HSE06 on r2SCAN+rVV10 geometries run on vacuum-separated ZrO₂ (010) slab containing 8 cation layers and constructed from the monoclinic structure (space group P21/c), bare (remark: not checked against measurements; the k-mesh can miss a band edge) finished: ionisation energy (mean of both faces) = 8.85 eV, electron affinity (mean of both faces) = 3.82 eV, calculated band gap (counting any surface states) = 5.04 eV
rev-vdW-DF2 on r2SCAN+rVV10 geometries run on phosphosilicate glass with one P to eight Si (modelled as Si32P4O74), one H2 molecule, at one cell's bottleneck, in a ring of 6 Si and 6 O atoms, centred 2.15 Å from the nearest atom of the undisturbed glass, closest contact H to O 2.25 Å (remark: not checked against measurements; the glass is a bond-switching model) finished: barrier to permeation (highest point of the easiest path through the glass, relative to the free gas) = 0.50 eV, barrier to diffusion (highest point of the easiest path through the glass, relative to the lowest site) = 0.63 eV
r2SCAN on r2SCAN+rVV10 geometries run on MgSiO₃ with an amorphous structure, reaction Si-O + H2O → Si-OH + H-O of one molecule with one Si-O bond, at one 1.61 Å bond picked as typical, with the attacked Si bonded to 4 O, and the leaving O to 1 Si and 3 Mg at angles of 82°, 99° and 113° to the bond (remark: barely checked against measurements; a learned potential made the glass; other bonds change too; probably about 0.2 eV too low, to judge by coupled cluster on molecules; the search is unsure in glasses with a metal; the attacked bond doesn't fully break) finished: transition-state energy (relative to the free gas and the empty glass) = 1.66 eV
r²SCAN run on amorphous In-Zn oxide (In:Zn = 1:1), O atom (bonded to 2 In and 1 Zn; to 3 In and 1 Zn without the defect; 3.91 Å from the defect) at an O vacancy (charge +2; the missing O was bonded to 3 In and 1 Zn; nearest metals In at 2.1 Å, Zn at 2.5 Å, In at 2.6 Å, In at 2.6 Å and In at 3.5 Å) (remark: not checked against measurements; a learned potential made the glass; includes a lasting rearrangement of the glass; without the cell's charged background, about 0.2 eV higher per unit of positive charge; with the core hole its sign may differ) finished: initial-state O 1s binding-energy shift (relative to its element's mean in the defect-free film) = -0.69 eV, initial-state O 1s binding-energy shift (relative to the same atom without the defect) = -0.46 eV